{"formula": "Na2HgO2", "sg": "I4/mmm", "case": "(110) surface, 4.9 Å film", "xc": "HSE06@PBE", "CBM depth below vacuum [eV]": 2.58}
{"formula": "rhombohedral ordered Mg₀.₂₅Zn₀.₇₅S₀.₇₅Se₀.₂₅", "sg": "R3m, rhombohedral", "case": "(112̄0) surface, 5.9 Å film", "xc": "PET-OMAD-S (machine-learned potential)", "surface energy γ [J m⁻²]": 0.49}